low-density amorphous structure of InGaZnO₄ at 5.24 grams per cubic centimetre, In atom (neighbours O at 2.10, 2.21, 2.27, 2.27, 2.27 and 2.43 Å; H at 2.31 Å; nearest metal Zn at 3.01 Å; 2.31 Å from the defect) at an O vacancy holding one H (charge 0; as H on metal; the missing O was bonded to 2 In and 1 Zn; nearest metals In at 1.8 Å, In at 1.9 Å, Zn at 2.2 Å, Zn at 2.5 Å and In at 3.5 Å) by HSE06 on r2SCAN geometries (remark: a learned potential made the glass; this form is never the stable one in HSE06) -> net s spin on the atom (in its PAW sphere) 0.006 electrons, net p spin on the atom (in its PAW sphere) 0.003 electrons, net d spin on the atom (in its PAW sphere) 0.001 electrons
alpha-quartz SiO₂ (#154), defect pair of Mg at the Si position and an O vacancy, charge +1, spin 1/2, about C1 symmetry, nucleus: Mg with 3 O at 1.80 to 1.96 Å, part of the defect, 1.96 Å from the atom with the most spin by hybrid DFT (HSE06) (remark: HSE06, which gave the structure, may spread the hole too far; the isotropic part lacks core polarization) -> isotropic ²⁵Mg hyperfine coupling a 3.50 MHz, axial ²⁵Mg hyperfine coupling b (A∥ = a + 2b) -0.30 MHz
surface reaction CCCCHO_ads → CCCCO_ads + H_ads on single-crystal Ru(101̄1) by rev-vdW-DF2 (remark: not checked against measurements) -> reaction energy (each species adsorbed separately) 0.14 eV
amorphous HfO₂ surface with an OH density of 6.7 nm⁻², reaction [C2H5S]* + HfCl4 → Cl* + [C2H5S]HfCl3 at a full inhibitor layer of ethanethiol (bound by EtSH + OH* → C2H5S* + H2O; 3.3 per nm²), 1.19 nm² cell by rev-vdW-DF2//r2SCAN+rVV10 (remark: not checked against measurements; one patch of a glass that a learned potential made) -> reaction energy (from the separated reactants to the separated products) 0.12 eV